Computed values

formula, system, functional, remark, "log10 of the forward rate constant (s⁻¹) at 25 °C, starting from the adsorbed reactant", "log10 of the forward rate constant (s⁻¹) at 250 °C, starting from the adsorbed reactant", "log10 of the forward rate constant (s⁻¹) at 600 °C, starting from the adsorbed reactant"
"SiO2 (amorphous, free surface OH: 1.4 nm⁻²)", "etch step (*O)2SiF2 + HF(g) + H2O(g) → (*O)SiF3 + *OH + H2O(g) (HF breaking the Si-O back bond, with H2O as the proton's relay; once the site has reacted with 1 HF), fourfold-coordinated Si, initially 1.58/1.58 Å from its F neighbors and 1.59/1.61 Å from its O neighbors, 1.61 Å bond dissociates, 1.45 nm² simulation cell", transition-state theory on HSE06-D3(BJ)//r2SCAN+rVV10 with a ωB97M-V cluster correction, "r2SCAN+rVV10 missed its lab check on barriers; one patch of a glass that a learned potential made; one site of one small amorphous model; the surface is metastable, as it has a lower form", -6.9, 0.7, 4.8